Simulation summary

Task: estimate the AM05 result for Sn-site Rh in L12 Pd3Sn in Pm-3m (1-in-8 replacement) (remark: doubtful).
Answer: net spin moment of the cell 0.002 μB and largest spin moment on one atom 0.001 μB

Task: estimate the PET-OMat-S (machine-learned potential) result for the (010) surface of Cd2HgSeTe2 in Cmc21 (7.8 Å film).
Answer: surface energy 0.14 J/m²

Q: What does MACE-MPA-0 (machine-learned potential) give for a neutral Nb interstitial in NaBaNb2O6 in Cmmm (30-atom cell, from the pure elements)?
A: The formation energy is 2.62 eV.

Task: estimate the PBEsol+U result for dicesium cerium hexachloride (Cs2CeCl6) in P-3m1.
Answer: calculated band gap 2.35 eV

Task: estimate the rev-vdW-DF2 result for K-site Sr in KAs2 in C2/m (1-in-12 replacement) (remark: doubtful: it includes the strain energy of another functional's geometry).
Answer: substitution energy -0.17 eV

Task: estimate the DFT (PBEsol) result for a CoPt2O6(11-20) slab in P-31m (film thickness 10.2 Å).
Answer: work function 6.42 eV

Task: estimate the WC result for a (100) film of PdNi4 (about 7 Å thick ({211} on the underlying cubic axes), with Co for the outermost Ni).
Answer: density of states within about 0.2 eV of the Fermi level 1.615 states/eV per atom, spin polarisation near the Fermi level -80.20 % and largest spin moment on one atom 1.932 μB

Q: What does DFT (PBEsol) give for the neutral O interstitial in MgAgF4 in P21/c (simulation box of 24 atoms)?
A: The density of states within about 0.4 eV of the Fermi level is 0.306 states/eV per atom.